Simulation summary

Rb2Mg2TeO6 (C2/m); DFT (r2SCAN); energy spacing of the two uppermost valence bands 0.13 eV